crystal	case	method	remark	log10 of the ratio of the uptake rate on Ru(0001) to that on Al2O3 at 350 °C
bare Ru(0001) vs. a-Al2O3 (7.2 OH/nm²)	initial uptake of tricarbonyl(trimethylenemethane)ruthenium after the inhibitor acetic acid (100 Pa; a layer with a one-molecule gap in each cell wherever it stays), gas-phase precursor at a pressure of 10 Pa	transition-state theory on optB88-vdW//r²SCAN+rVV10 (no better than guessing on published processes)	r2SCAN+rVV10 missed its lab check on sticking probabilities; first steps on ideal surfaces, not a film's selectivity; one patch of a glass that a learned potential made; the slab has a lower form; this approach missed its lab check on selectivity; uptake on Al2O3 is rough; uptake on Ru(0001) is rough	-3.8